Simulation summary

Formula & System & Theory & Remark & Quadrupole coupling C_Q of ¹⁷O [MHz] \\
\hline
amorphous InGaZnO4 of low density (4.75 g/cm³) & O atom (bonded to 3 In at 2.08 to 2.12 Å), defect-free, quenched sample 6 & LAK on r2SCAN geometries & such values missed their lab check; a learned potential made the glass & 3.15 \\